{"formula": "rhombohedral Ba1 F1 Gd6 O13 Sc7", "sg": "#146", "xc": "r2SCAN meta-GGA", "remark": "the magnetic order is undecided", "largest atomic moment [μB]": 6.86, "magnetisation [T]": 0.32, "lead of parallel spins over the best other order [meV per magnetic atom]": -1}